Computed values

A C atom (bonded to 2 H, C and Al; one of 3 alike) of intact adsorbed AlEt3 on amorphous SiO<sub>2</sub> with a surface OH density of 4.1 nm⁻² (coverage 0.69 per nm²) was studied in r2SCAN ΔSCF on r2SCAN+rVV10 geometries (remark: not checked against measurements; one small patch, and a learned potential made the glass; the surface is metastable, as it has a lower form; at best metastable, as a reacted form is lower), where its core-level C 1s binding-energy shift (relative to C bonded to 2 H, C and Al in gaseous AlEt3) equals -0.97 eV, its initial-state part of the C 1s shift (relative to C bonded to 2 H, C and Al in gaseous AlEt3) equals -0.23 eV and its final-state (screening) part of the C 1s shift (relative to C bonded to 2 H, C and Al in gaseous AlEt3) equals -0.74 eV.